formula; method; mean net atomic charge of Ho from Bader analysis [e]; mean net atomic charge of Mo from Bader analysis [e]; mean net atomic charge of Se from Bader analysis [e]
Chevrel phase HoMo6Se8; r2SCAN meta-GGA; 1.93; 0.82; -0.85